Calculated properties

Task: estimate the DFT (r2SCAN) result for an O atom (bonded to 2 Ga and 2 Zn; 2.43 Å from the defect) at an O vacancy with one H 2.5 Å away (charge -1; as H on metal; the missing O was bonded to 2 Ga and 2 Zn; the metals nearest to the vacant site are Zn at 1.6 Å, Ga at 2.1 Å, Ga at 2.2 Å, Zn at 2.4 Å and Ga at 3.6 Å) in amorphous Ga-Zn oxide (Ga:Zn = 2:1) (remark: not checked against measurements; a learned potential made the glass; metals trap two of the electrons; without the cell's charged background, about 0.2 eV higher per unit of positive charge; with the core hole its sign may differ).
Answer: initial-state O 1s core-level binding energy shift relative to the O average in the defect-free film -0.31 eV and initial-state ΔBE(O 1s) vs. the same atom without the defect 0.27 eV

Task: estimate the DFT (r2SCAN) result for an O atom (bonded to 2 In, 1 Ga and 1 Zn; 3.15 Å from the defect) at interstitial H (charge -1; as H on metal; nearest metals In at 1.8 Å, In at 1.9 Å, Zn at 3.0 Å, In at 3.2 Å and Ga at 3.2 Å) in amorphous oxide with a metal composition of In:Ga:Zn = 3:2:1 (remark: not checked against measurements; a learned potential made the glass; usually not the lowest form at this charge; includes a lasting rearrangement of the glass; without the cell's charged background, about 0.2 eV higher per unit of positive charge; with the core hole its sign may differ).
Answer: initial-state O 1s core-level binding energy shift relative to the O average in the defect-free film 0.24 eV and initial-state ΔBE(O 1s) vs. the same atom without the defect 0.04 eV

Q: What does DFT (r2SCAN) give for an O atom (bonded to 1 In and 3 Zn; 2.77 Å from the defect) at interstitial H (charge -1; as H on metal; nearest metals In at 1.9 Å, In at 2.0 Å, Zn at 2.8 Å, In at 2.9 Å and Zn at 3.1 Å) in amorphous In-Zn oxide (In:Zn = 1:2) (remark: not checked against measurements; a learned potential made the glass; usually not the lowest form at this charge; without the cell's charged background, about 0.2 eV higher per unit of positive charge; with the core hole its sign may differ)?
A: The initial-state O 1s core-level binding energy shift relative to the O average in the defect-free film is -0.66 eV and the initial-state ΔBE(O 1s) vs. the same atom without the defect is -0.14 eV.

Q: What does DFT (r2SCAN) give for an O atom (bonded to 3 In and 1 Ga; 2.62 Å from the defect) at interstitial H (charge +1; as a hydroxyl; nearest metals Ga at 2.5 Å, In at 2.6 Å, In at 2.9 Å, In at 3.0 Å and In at 3.1 Å) in amorphous ternary oxide containing indium and gallium in a mole ratio of 3 to 1 (remark: not checked against measurements; a learned potential made the glass; without the cell's charged background, about 0.2 eV higher per unit of positive charge; with the core hole its sign may differ)?
A: The initial-state O 1s core-level binding energy shift relative to the O average in the defect-free film is -0.01 eV and the initial-state ΔBE(O 1s) vs. the same atom without the defect is 0.03 eV.

Q: What does DFT (r2SCAN) give for an O atom (bonded to 4 In; 3.88 Å from the defect) at interstitial H (charge +1; as a hydroxyl; nearest metals In at 2.5 Å, In at 2.6 Å, In at 2.7 Å, In at 2.8 Å and In at 2.9 Å) in amorphous In₂O₃ (remark: not checked against measurements; a learned potential made the glass; without the cell's charged background, about 0.2 eV higher per unit of positive charge; with the core hole its sign may differ)?
A: The initial-state O 1s core-level binding energy shift relative to the O average in the defect-free film is 0.35 eV and the initial-state ΔBE(O 1s) vs. the same atom without the defect is 0.09 eV.

Task: estimate the DFT (r2SCAN) result for an O atom (bonded to 2 In and 2 Zn; 2.87 Å from the defect) at interstitial H (charge -1; as a hydroxyl; nearest metals Zn at 2.5 Å, Zn at 2.6 Å, In at 2.7 Å, In at 2.8 Å and In at 2.9 Å) in amorphous ternary oxide containing indium and zinc in a mole ratio of 2 to 1 (remark: not checked against measurements; a learned potential made the glass; metals trap two of the electrons, and in HSE06 such forms are almost never as stable as charge +1; includes a lasting rearrangement of the glass; without the cell's charged background, about 0.2 eV higher per unit of positive charge; with the core hole its sign may differ).
Answer: initial-state O 1s core-level binding energy shift relative to the O average in the defect-free film 0.13 eV and initial-state ΔBE(O 1s) vs. the same atom without the defect -0.07 eV

Task: estimate the DFT (r2SCAN) result for an O atom (bonded to 2 In and 2 Zn; 3.23 Å from the defect) at an O vacancy with one H 2.9 Å away (charge -1; as H on metal; the missing O was bonded to 2 Ga and 1 Zn; the metals nearest to the vacant site are In at 2.1 Å, In at 2.1 Å, Zn at 2.2 Å, Zn at 3.3 Å and Ga at 3.4 Å) in amorphous oxide with a metal composition of In:Ga:Zn = 2:1:2 (remark: not checked against measurements; a learned potential made the glass; it may ionize in a larger cell; metals trap two of the electrons, and in HSE06 such forms are almost never as stable as charge +1; includes a lasting rearrangement of the glass; without the cell's charged background, about 0.2 eV higher per unit of positive charge; with the core hole its sign may differ).
Answer: initial-state O 1s core-level binding energy shift relative to the O average in the defect-free film 0.25 eV and initial-state ΔBE(O 1s) vs. the same atom without the defect 0.03 eV

Task: estimate the DFT (r2SCAN) result for an O atom (bonded to 4 In; 2.72 Å from the defect) at interstitial H (charge -1; as H on metal; nearest metals Zn at 1.7 Å, In at 1.8 Å, In at 2.8 Å, In at 2.8 Å and Ga at 3.4 Å) in amorphous oxide with a metal composition of In:Ga:Zn = 3:1:2 (remark: not checked against measurements; a learned potential made the glass; usually not the lowest form at this charge; without the cell's charged background, about 0.2 eV higher per unit of positive charge; with the core hole its sign may differ).
Answer: initial-state O 1s core-level binding energy shift relative to the O average in the defect-free film -0.08 eV and initial-state ΔBE(O 1s) vs. the same atom without the defect -0.05 eV

Q: What does DFT (r2SCAN) give for an O atom (bonded to 2 In and 2 Ga; 3.11 Å from the defect) at an O vacancy (charge +2; the missing O was bonded to 2 In and 2 Zn; nearest metals In at 1.8 Å, Zn at 2.0 Å, Zn at 2.3 Å, In at 3.0 Å and Ga at 3.3 Å) in amorphous oxide with a metal composition of In:Ga:Zn = 2:3:1 (remark: not checked against measurements; a learned potential made the glass; without the cell's charged background, about 0.2 eV higher per unit of positive charge; with the core hole its sign may differ)?
A: The initial-state O 1s core-level binding energy shift relative to the O average in the defect-free film is 0.22 eV and the initial-state ΔBE(O 1s) vs. the same atom without the defect is -0.01 eV.

Q: What does DFT (r2SCAN) give for an O atom (bonded to 2 In, 1 Ga and 1 Zn; 2.83 Å from the defect) at interstitial H (charge -1; as H on metal; nearest metals Zn at 1.7 Å, In at 1.8 Å, Ga at 2.8 Å, In at 3.3 Å and In at 3.4 Å) in amorphous In-Ga-Zn oxide (In:Ga:Zn = 4:1:1) (remark: not checked against measurements; a learned potential made the glass; usually not the lowest form at this charge; without the cell's charged background, about 0.2 eV higher per unit of positive charge; with the core hole its sign may differ)?
A: The initial-state O 1s core-level binding energy shift relative to the O average in the defect-free film is 0.30 eV and the initial-state ΔBE(O 1s) vs. the same atom without the defect is -0.02 eV.

Q: What does DFT (r2SCAN) give for an O atom (bonded to 1 Ga and 2 Zn; 3.70 Å from the defect) at an O vacancy holding one H (charge +1; as H on metal; the missing O was bonded to 2 Ga and 1 Zn; nearest metals Zn at 1.9 Å, Ga at 2.0 Å, Ga at 2.4 Å, Zn at 3.2 Å and Ga at 3.3 Å) in amorphous ternary oxide containing gallium and zinc in a mole ratio of 1 to 2 (remark: not checked against measurements; a learned potential made the glass; without the cell's charged background, about 0.2 eV higher per unit of positive charge; with the core hole its sign may differ)?
A: The initial-state O 1s core-level binding energy shift relative to the O average in the defect-free film is 0.05 eV and the initial-state ΔBE(O 1s) vs. the same atom without the defect is -0.03 eV.

Task: estimate the DFT (r2SCAN) result for an O atom (bonded to 3 Ga; 3.26 Å from the defect) at interstitial H (charge -1; as a hydroxyl; nearest metals Ga at 2.4 Å, Ga at 2.5 Å, Ga at 2.8 Å, Ga at 3.0 Å and Ga at 3.0 Å) in amorphous Ga₂O₃ (remark: not checked against measurements; a learned potential made the glass; metals trap two of the electrons; includes a lasting rearrangement of the glass; without the cell's charged background, about 0.2 eV higher per unit of positive charge; with the core hole its sign may differ).
Answer: initial-state O 1s core-level binding energy shift relative to the O average in the defect-free film -0.06 eV and initial-state ΔBE(O 1s) vs. the same atom without the defect 0.01 eV

Task: estimate the DFT (r2SCAN) result for an O atom (bonded to 1 Ga and 2 Zn; 2.89 Å from the defect) at interstitial H (charge +1; as a hydroxyl; nearest metals Zn at 2.3 Å, Ga at 2.3 Å, Zn at 2.8 Å, Ga at 2.9 Å and Ga at 3.0 Å) in amorphous oxide with a metal composition of In:Ga:Zn = 1:3:2 (remark: not checked against measurements; a learned potential made the glass; includes a lasting rearrangement of the glass; without the cell's charged background, about 0.2 eV higher per unit of positive charge; with the core hole its sign may differ).
Answer: initial-state O 1s core-level binding energy shift relative to the O average in the defect-free film 0.32 eV and initial-state ΔBE(O 1s) vs. the same atom without the defect 0.03 eV

Q: What does DFT (r2SCAN) give for an O atom (bonded to 3 Ga; 2.41 Å from the defect) at interstitial H (charge -1; as H on metal; nearest metals Zn at 1.6 Å, Ga at 1.7 Å, Ga at 3.0 Å, Ga at 3.1 Å and Ga at 3.6 Å) in amorphous ternary oxide containing gallium and zinc in a mole ratio of 5 to 1 (remark: not checked against measurements; a learned potential made the glass; usually not the lowest form at this charge; without the cell's charged background, about 0.2 eV higher per unit of positive charge; with the core hole its sign may differ)?
A: The initial-state O 1s core-level binding energy shift relative to the O average in the defect-free film is -0.48 eV and the initial-state ΔBE(O 1s) vs. the same atom without the defect is -0.35 eV.

Q: What does DFT (r2SCAN) give for an O atom (bonded to 2 In and 2 Zn; 3.26 Å from the defect) at an O vacancy with one H 2.4 Å away (charge -1; as H on metal; the missing O was bonded to 1 In and 3 Zn; the metals nearest to the vacant site are In at 1.7 Å, Zn at 1.8 Å, Zn at 2.0 Å, Zn at 2.3 Å and In at 3.3 Å) in amorphous ternary oxide containing indium and zinc in a mole ratio of 1 to 3 (remark: not checked against measurements; a learned potential made the glass; it may ionize in a larger cell; metals trap two of the electrons, and in HSE06 such forms are almost never as stable as charge +1; without the cell's charged background, about 0.2 eV higher per unit of positive charge; with the core hole its sign may differ)?
A: The initial-state O 1s core-level binding energy shift relative to the O average in the defect-free film is -0.12 eV and the initial-state ΔBE(O 1s) vs. the same atom without the defect is -0.28 eV.

Task: estimate the DFT (r2SCAN) result for an O atom (bonded to 1 In and 3 Zn; 3.01 Å from the defect) at interstitial H (charge -1; as H on metal; nearest metals Zn at 1.6 Å, Zn at 1.7 Å, In at 2.9 Å, In at 2.9 Å and Zn at 3.0 Å) in amorphous oxide with a metal composition of In:Ga:Zn = 1:1:4 (remark: not checked against measurements; a learned potential made the glass; usually not the lowest form at this charge; without the cell's charged background, about 0.2 eV higher per unit of positive charge; with the core hole its sign may differ).
Answer: initial-state O 1s core-level binding energy shift relative to the O average in the defect-free film 0.33 eV and initial-state ΔBE(O 1s) vs. the same atom without the defect 0.04 eV